With PBEsol on HSE06 geometries, we obtain for a complex of B-site Mg and B-site Mg in cubic boron nitride (charge -1, spin 1/2, about C2v symmetry, nucleus: B with 4 N at 1.46 to 1.60 Å, 1.46 Å from the atom with the most spin, mean of 2 alike) an isotropic ¹¹B hyperfine coupling a of -10.7 MHz, an axial ¹¹B hyperfine coupling b (A∥ = a + 2b) of 1.51 MHz and a net spin on the atom (in its Voronoi cell) of 0.000 electrons.